Computed values

Within HISS, In on Si's site near the interface of amorphous SiO2 on amorphous InGaZnO4 (model 2) (3.0 Å into the amorphous SiO2 from interface 1, at a site bonded to 4 O) (remark: one site in one model; a metastable level in HSE06; involves a charge at which the stack's own anions bond to each other; the same calculation in HSE06 missed its lab check) is found to have a (+1/0) charge transition level above the a-InGaZnO4 VBM of 1.44 eV.
A free-standing (110) nanofilm (thickness 1.3 nm) of Al3Sc [Pm-3m] (thickness 9 atomic layers, two Al-terminated surfaces, plus an ordered top-side N adlayer, areal density 4.2 at./nm², T = 300 K, I ∥ [1-10]) was studied in r²SCAN (remark: not checked against measurements), where its G_ball/W equals 5.19 G₀/nm, its ballistic Landauer conductance per cross-sectional area G/A equals 0.309 ×10¹⁵ S/m², its ratio of ballistic conductance per cross-sectional area to that of the bulk equals 0.541, its σ/σ_bulk in the constant relaxation time approximation with τ = τ_bulk equals 0.260 and its fraction of the adsorbate-free film's ballistic conductance along the same lattice direction equals 0.725.
MgZnO2 (Pmc21) with Mo on 6.25% of the Mg sites (1.3×10²¹ cm⁻³) (ordered alloy, periodic array of neutral dopants, at the undoped r2SCAN lattice, site symmetry 1, no spin-orbit coupling) was studied in r²SCAN (remark: not checked against measurements; another form is close in energy, and other methods may prefer it), where its ratio of doped to pristine band group velocity at the Fermi level, with supercell folding corrected for equals 0.90, its Bloch spectral weight of the unfolded band at the Fermi level EF equals 88 %, its projection of the band onto Mo atoms at the Fermi surface equals 9.9 % and its projection of the pristine host band onto the atom the dopant replaces, at the Fermi surface equals 0.6 %.
Within rev-vdW-DF2, HCOOH* dissociation to COOH* + H* on CO/Mo(110) with 10.7 CO species/nm² (surface cell area 1.12 nm²) (remark: not checked against measurements) is found to have an energy change of the surface reaction, each species adsorbed on its own of -0.32 eV.
A defect pair of a silver dopant on a zinc site and a lithium dopant on a zinc site in wurtzite ZnO [P63mc] (minimum-energy configuration at every charge state) was studied in DD-r2SCAN (remark: not checked against measurements), where its relaxation volume ΔV_rel of the 0 charge state equals 3.9 Å^3, its dE_f/dε for biaxial strain in the (001) plane, tension positive, q = 0 equals -82 meV/%, its dE_f/dε for uniaxial stress ∥ [100] (ε > 0 in tension, q = 0, min. over orientations) equals -52 meV/% and its strain sensitivity of the defect formation energy under [100] uniaxial tensile stress, signed maximum over orientations (q = 0) equals -8 meV/%.
A surface Ta atom (bonded to H and 10 Ta, and to Si of the adsorbate; level with the adsorbate-free surface's top heavy atom) beside reacted SiHCl3 (split into ClSi (on Ta), H (on Ta) and 2 × Cl (on Ta)) on adsorbate-free Ta (110) facet (0.81 nm⁻² coverage) was studied in r2SCAN+rVV10 (remark: other products may be lower), where its internuclear distance of the tantalum-hydrogen bond equals 2.00 Å, its shortest Ta–Ta bond equals 2.74 Å, its longest Ta–Ta bond equals 3.56 Å and its Ta–Si bond length to the adsorbate equals 2.48 Å.
An O atom (neighbours Ga at 1.91 Å (which has 4 O), Ga at 1.95 Å (4 O), In at 2.15 Å (5 O); 1.7 Å from the defect) at an O vacancy (charge +2; the missing O was bonded to 1 In and 2 Ga; nearest metals Ga at 1.8 Å, In at 2.1 Å, Ga at 2.6 Å, Ga at 3.2 Å and In at 3.3 Å) in amorphous In-Ga mixed oxide with a molar In-to-Ga ratio of 1:2 was studied in LAK on r2SCAN geometries (remark: such values missed their lab check; a learned potential made the glass; includes a lasting rearrangement of the glass), where its ¹⁷O quadrupole coupling constant (C_Q) equals 5.75 MHz and its asymmetry parameter of the nuclear quadrupole interaction equals 0.67.
Within LAK ΔSCF on r2SCAN geometries, an O atom (neighbours Ga at 1.87 Å (which has 4 O), Ga at 1.92 Å (4 O), Ga at 1.92 Å (4 O); 2.08 Å from the defect) at an O vacancy (charge +2; the missing O was bonded to 4 Ga; nearest metals Ga at 2.0 Å, Ga at 2.1 Å, Ga at 2.3 Å, Ga at 2.4 Å and Ga at 3.6 Å) in amorphous Ga-Zn mixed oxide with a molar Ga-to-Zn ratio of 5:1 (remark: not checked against measurements; a learned potential made the glass; without the cell's charged background, about 0.2 eV higher per unit of positive charge) is found to have a core-electron binding energy shift ΔCEBE of O 1s from the O mean in the defect-free film of 0.87 eV.
Within ωB97M-V//r2SCAN+rVV10, the etch step CH3Cl(g) → CH3 (on 1 P) + Cl (on 1 Ga) (CH3Cl breaking its C-Cl bond) on GaP(110) at zero adsorbate coverage (1.25 nm² surface cell) (remark: not checked against measurements) is found to have an E_ads before reaction (negative = bound) of -0.60 eV and a reaction energy relative to the separated reactants of -1.80 eV.
Within RPBE//rev-vdW-DF2, the dissociation of HfI4* into HfI3* and I* on the Si-terminated HfSi(210) surface (lattice parameters b < c < a) is found to have a transition-state energy relative to the adsorbed reactant of 0.22 eV and a transition-state energy referenced to the vapour-phase reactant of -1.24 eV.
Within HSE, a defect pair of a tantalum dopant on a hafnium site and a hydrogen interstitial in baddeleyite-type HfO2 (total spin moment of 0 μB in the +2 charge state and 1 μB in the +1 charge state, with a metastable structure in the +1 charge state) (remark: one charge is never the lowest (negative U); the pair isn't bound at some charges; the host also self-traps holes; such values missed their lab check) is found to have an emission linewidth at 0 K for hole capture by the +1 charge state of 0.56 eV.
Within r2SCAN+rVV10, the band of the N-H stretch of hydrogen-bonded NH bonded to two B and Si (one mode per cell) at the reacting site after the step N-H* + B2H6 → N-B2H5* + H2 on β-Si3N4(0001) with 6.0 NH2 and 6.0 NH per nm² (1.5 nm² cell) (remark: such values missed their lab check in r2SCAN+rVV10; the product may have lower forms; rough for a hydrogen-bonded group) is found to have an anharmonic frequency (Morse estimate) of 2924 cm-1.
Within RPBE//rev-vdW-DF2, the reaction Rh(hfac)(CO)2(g) + 5/2 H2(g) + 5 O2(g) → Rh(s) + 7 CO2(g) + 6 HF(g) (hfac: hexafluoroacetylacetonate) (remark: this method missed its lab check, putting depositions too far uphill) is found to have an E_elec(products) − E_elec(reactants) of -25.01 eV, a free energy of reaction, ΔGr, at 200 °C and a partial pressure of 1 bar for each gas of -27.75 eV, a free energy of reaction, ΔGr, at 300 °C and a partial pressure of 1 bar for each gas of -28.38 eV and a free energy of reaction, ΔGr, at 400 °C and a partial pressure of 1 bar for each gas of -29.01 eV.
Within PBEsol on r2SCAN+rVV10 geometries, the Ru(0001)/w-AlN(0001)/Ru(0001) junction in short circuit (8 cation planes thick, hcp Ru strained to fit the film, abrupt single-domain model, with 1/3 N removed for each outermost cation at its top interface) (remark: not checked against measurements; a band edge may be pinned at the Fermi level; such voltages were far off in lab checks, mostly with the wrong sign) is found to have a built-in voltage (ΦBn,top − ΦBn,bottom)/q at D = 0 of -1.56 V.
a 2-atom Nb cluster on monolayer MoSe2 (lowest form found, unreacted with the surface) was studied in rev-vdW-DF2 (remark: the same calculation in r2SCAN+rVV10 missed its lab check; rests on an intact structure that is metastable against reacting with the surface), where its binding energy per atom relative to isolated adatoms (positive = bound) equals 1.19 eV, its energy cost of splitting off one atom as an isolated adatom equals 2.38 eV and its formation energy per metal atom (reference: bulk metal) equals 3.70 eV.
The band of the torsion of OH bonded to Si (mixed with the bend of OH bonded to Hf; the lower in wavenumber of 2 such; one mode per cell) at the reacting site before the step O-Hf(C5H5)(OH)2* + H2O → O-Hf(OH)3* + CpH (earlier: HfCp(NMe2)3 binds at O-H and loses NMe2 as HNMe2, then H2O replaces the grafted group's NMe2 with OH, releasing HNMe2 (twice)) on α-cristobalite SiO2(101) surface with 4.9 single silanol groups per nm² (cell area 1.6 nm²) was studied in GGA-PBEsol (remark: not checked against measurements; less sure, as it couples to atoms that were held; rough, from few k-points), where its in-plane infrared intensity Ix + Iy per cell equals 240 km/mol.